First-principles data

Within ωB97M-V/SMD//B3LYP-D4, the breaking of the Si-N bond by F⁻(aq) in silicon nitride modeled as the cluster Si(OH)F₂-NHSiH₃ (3 additional explicit H₂O, etchant at 1 mol L⁻¹, alternative pathway (associative) rather than the lowest found) (remark: this method missed its lab check; ωB97M-V's Si-N barriers are far below those from measured etch rates) is found to have a largest free energy barrier at 25 °C measured from the reactants or any preceding minimum of 67.8 kJ mol⁻¹.

Within HSE06//r²SCAN+rVV10, the reaction O(surface) + 1/2 S2(g) → S(surface) + 1/2 O2(g) on rearranged form of bare monoclinic HfO2(001), after replacing 2.8 O per nm² by S (in-plane supercell area: 1.05 nm2) (remark: not checked against measurements) is found to have a cumulative average reaction energy up to this coverage, starting from zero of 1.44 eV.